DFT results

| Crystal | Symmetry | System | Theory | Remark | Result |
|---|---|---|---|---|---|
| Ba3SrSi2 | Pmc21 | holes | r²SCAN + SOC | The undoped crystal's own electrons and holes change the coefficient by 10 μV/K or more up to 10¹⁹ per cm³ at 600 K and up to 10²⁰ at 900 K, and the second set's often at heavier doping and lower temperature too. Those values, of which some even have their sign reversed, hang on the gap, and on giving electrons and holes the same relaxation time. r2SCAN usually makes a gap too narrow. HSE06 gives these bands a gap of 0.60 eV | Seebeck coefficient at 900 K (doping 1e+19 per cm³) 44 μV/K |
| Ba4Ag | P4/nbm | - | DFT-r2SCAN | - | field gradient Vzz (Ba) 3.28 ×10²¹ V/m²; field gradient's asymmetry (Ba) 0.89; quadrupole coupling size (Ba) 18.7 MHz; highest NQR line (Ba) 10.5 MHz; field gradient Vzz (Ag) -2.22 ×10²¹ V/m²; field gradient's asymmetry (Ag) 0.01 |
| chalcopyrite BeSnAs2 | - | Sn_As defect | DD-RSH-CAM | - | transition level above valence band (+1/0) 0.10 eV; transition level below conduction band (+1/0) 1.23 eV; transition level above valence band (0/-1) 0.53 eV; transition level below conduction band (0/-1) 0.80 eV |
| CaAuZnAl2 | I4mm | 197Au Mössbauer spectrum | DFT-r2SCAN | - | quadrupole splitting (Au) -0.80 mm/s; field gradient Vzz (Au) -7.55 ×10²¹ V/m²; field gradient's asymmetry (Au) 0.00 |
| ThOs4As12 | Im-3 | 189Os Mössbauer spectrum | DFT-r2SCAN | - | quadrupole coupling (Os) 7.85 mm/s; field gradient Vzz (Os) 11.0 ×10²¹ V/m²; field gradient's asymmetry (Os) 0.00 |
| Sc2O2Se | P63/mmc, #194 | - | r²SCAN + SOC | - | undoped Seebeck coefficient (a, 600 K) 260 μV/K; undoped Seebeck coefficient (c, 600 K) -828 μV/K |
| Ti6ZnSb | Pm-3, #200 | - | DFT-r2SCAN | - | states at Fermi level 0.94 per eV per atom; unenhanced Sommerfeld coefficient 17.68 mJ/(mol K²) |
| MgBe2Se3 | Cc, #9 | - | DFT-r2SCAN | signs depend on the cell's orientation | Pockels coefficient (r11) 0.25 pm/V; Pockels coefficient (r62) -0.16 pm/V; Pockels coefficient (r42) 0.09 pm/V; Pockels coefficient (r51) 0.08 pm/V |